Computed values

Formula, Case, Theory, Remark, ⁶⁷Zn quadrupole coupling constant (C_Q) [MHz], EFG asymmetry parameter η
a-InGaZnO4 (cooling rate 270 K/ps), "Zn atom (neighbours O at 1.89, 1.90, 2.02 and 2.10 Å; nearest metal Ga at 2.73 Å; 2.56 Å from the defect) at interstitial H (charge +1; as a hydroxyl; nearest metals Ga at 2.4 Å, Zn at 2.4 Å, Zn at 2.6 Å, Zn at 2.9 Å and Zn at 3.2 Å)", LAK on r2SCAN geometries, such values missed their lab check; a learned potential made the glass, -25.6, 0.78